Computed values

formula  symmetry  functional  remark  maximum zone-center phonon frequency (no LO-TO splitting) [cm⁻¹]
Sr2(SO3)(SO4)  Cm  r2SCAN  without LO-TO splitting  1123